First-principles data

[HSE06] 4H-silicon carbide (space group P63mc), Si(i) center, total magnetic moment 1 μB for q = +3 and 0 μB for q = +2 (remark: one charge is never the lowest (negative U); such barriers missed their lab check, and real ones can be far lower): classical capture barrier from the configuration-coordinate curves (hole capture at charge +2) = 0.16 eV, Marcus capture barrier (hole capture at charge +2) = 0.19 eV
[HISS] IGZO (InGaZnO4) (space group P2/m), Mn(Ga) center, ordered cations, spin moment of 2 μB in the +2 charge state and 3 μB in the +1 charge state (remark: such barriers missed their lab check, and real ones can be far lower): classical capture barrier from the configuration-coordinate curves (hole capture at charge +1) = 0.17 eV
[HISS] monoclinic hafnium oxide (space group P21/c), (F(i)–H(i)) defect complex, total magnetic moment 1 μB for q = +1 and 0 μB for q = 0 (remark: the host also self-traps holes; such barriers missed their lab check, and real ones can be far lower): classical capture barrier from the configuration-coordinate curves (hole capture at charge 0) = 0.01 eV, Marcus capture barrier (hole capture at charge 0) = 0.01 eV
[DD-r²SCAN] wurtzite gallium nitride, Nb(Ga) center, total magnetic moment 1 μB for q = +1 and 2 μB for q = 0 (remark: such barriers missed their lab check, and real ones can be far lower): classical capture barrier from the configuration-coordinate curves (electron capture at charge +1) = 0.01 eV, Marcus capture barrier (electron capture at charge +1) = 0.01 eV, Marcus capture barrier (hole capture at charge 0) = 2.50 eV
[HSE06] β-Si3N4 (space group P63/m), Au on Si's site, net spin 1 μB at charge 0 and 0 μB at charge -1 (remark: the spin is unsure; from an extrapolated curve; such barriers missed their lab check, and real ones can be far lower): classical capture barrier from the configuration-coordinate curves (hole capture at charge -1) = 0.22 eV
[HISS] alpha-quartz SiO2 (space group P3221), vacancy of O next to a vacancy of Si, net spin 1 μB at charge -1 and 0 μB at charge -2 (remark: it has rearranged away from the named sites; the carrier changes its orbital on the way; such barriers missed their lab check, and real ones can be far lower): classical capture barrier from the configuration-coordinate curves (electron capture at charge -1) = 1.31 eV, Marcus capture barrier (electron capture at charge -1) = 1.28 eV, Marcus capture barrier (hole capture at charge -2) = 1.94 eV
[HISS] alpha-alumina (space group R-3c), V(Al) center, total magnetic moment 3 μB for q = +2 and 2 μB for q = +1 (remark: the same atoms are lower as another defect; such barriers missed their lab check, and real ones can be far lower): classical capture barrier from the configuration-coordinate curves (hole capture at charge +1) = 0.02 eV, Marcus capture barrier (hole capture at charge +1) = 0.02 eV
[HSE06] diamond cubic silicon (space group Fd-3m), (Au(Si)–C(Si)) defect complex, total magnetic moment 1 μB for q = 0 and 2 μB for q = -1 (remark: the spin is unsure; such barriers missed their lab check, and real ones can be far lower): classical capture barrier from the configuration-coordinate curves (electron capture at charge 0) = 0.35 eV, Marcus capture barrier (electron capture at charge 0) = 0.38 eV, Marcus capture barrier (hole capture at charge -1) = 0.54 eV
[HISS] monoclinic Ga2O3, Tc on Ga's site, on the Ga site with 4 O neighbours at a mean 1.84 Å, net spin 1 μB at charge +3 and 2 μB at charge +2, in a metastable form at charge +2 (remark: such barriers missed their lab check, and real ones can be far lower): classical capture barrier from the configuration-coordinate curves (electron capture at charge +3) = 1.54 eV, Marcus capture barrier (electron capture at charge +3) = 1.64 eV
[DD-r²SCAN] diamond-cubic germanium, Ni(Ge) center, total magnetic moment 1 μB for q = -1 and 2 μB for q = -2 (remark: the spin is unsure; such barriers missed their lab check, and real ones can be far lower): classical capture barrier from the configuration-coordinate curves (electron capture at charge -1) = 0.23 eV, Marcus capture barrier (electron capture at charge -1) = 0.30 eV, Marcus capture barrier (hole capture at charge -2) = 0.52 eV
[r²SCAN] zinc-blende Si0.5Ge0.5, Mn(i) center, ordered alloy, total magnetic moment 5 μB for q = +2 and 4 μB for q = +1 (remark: the carrier changes its orbital on the way; from an extrapolated curve; such barriers missed their lab check, and real ones can be far lower): classical capture barrier from the configuration-coordinate curves (electron capture at charge +2) = 1.29 eV